Computed values

* Sr3Ga2 (P4/mbm, tetragonal): DFT-r2SCAN Ga-site V_zz -6.93 ×10²¹ V/m², Ga quadrupolar asymmetry parameter η_Q 0.42, magnitude of the Ga quadrupole coupling constant 28.7 MHz, highest ν_NQR(Ga) 14.7 MHz
* AuPCl4 (P21/c, monoclinic): r2SCAN+rVV10 Au-site V_zz -49.4 ×10²¹ V/m², Au quadrupolar asymmetry parameter η_Q 0.36, magnitude of the Au quadrupole coupling constant 654 MHz, highest ν_NQR(Au) 334 MHz
* PtRhTe6 (R-3, rhombohedral): r2SCAN+rVV10 Pt-site V_zz -2.55 ×10²¹ V/m², Pt quadrupolar asymmetry parameter η_Q 0.00
* Au2SnTe3 (Imm2): r2SCAN+rVV10 Au-site V_zz -6.70 ×10²¹ V/m², Au quadrupolar asymmetry parameter η_Q 0.84, magnitude of the Au quadrupole coupling constant 88.6 MHz, highest ν_NQR(Au) 49.2 MHz
* Ba2PtGa7 (P-4m2, tetragonal): DFT-r2SCAN Pt-site V_zz 4.26 ×10²¹ V/m², Pt quadrupolar asymmetry parameter η_Q 0.00
* MgAu2Zn4 (R-3m): DFT-r2SCAN Au-site V_zz 9.47 ×10²¹ V/m², Au quadrupolar asymmetry parameter η_Q 0.00
* HgInAlTe2Se2 (P1, triclinic): r2SCAN+rVV10 Hg-site V_zz 7.05 ×10²¹ V/m², Hg quadrupolar asymmetry parameter η_Q 0.40, magnitude of the Hg quadrupole coupling constant 66.0 MHz, highest ν_NQR(Hg) 33.9 MHz
* Sr3Pt2Sb4 (C2/m, monoclinic): r2SCAN+rVV10 Pt-site V_zz 13.3 ×10²¹ V/m², Pt quadrupolar asymmetry parameter η_Q 0.90
* Ca8NiZn2 (C2/m, monoclinic): DFT-r2SCAN Ni-site V_zz -2.14 ×10²¹ V/m², Ni quadrupolar asymmetry parameter η_Q 0.15, magnitude of the Ni quadrupole coupling constant 8.36 MHz, highest ν_NQR(Ni) 4.20 MHz, Zn-site V_zz -1.54 ×10²¹ V/m², Zn quadrupolar asymmetry parameter η_Q 0.38
* CaY2Zn (P4/mmm, tetragonal): DFT-r2SCAN Ca-site V_zz -1.74 ×10²¹ V/m², Ca quadrupolar asymmetry parameter η_Q 0.00, magnitude of the Ca quadrupole coupling constant 1.72 MHz, highest ν_NQR(Ca) 0.368 MHz, Y-site V_zz 0.28 ×10²¹ V/m², Y quadrupolar asymmetry parameter η_Q 0.00
* YHfIrO6 (P-31c, trigonal): DFT-r2SCAN Hf-site V_zz 12.4 ×10²¹ V/m², magnitude of the Hf quadrupole coupling constant 1013 MHz, highest ν_NQR(Hf) 208 MHz
* WFe4Pt5 (P4/mmm): DFT-r2SCAN W-site V_zz 4.24 ×10²¹ V/m²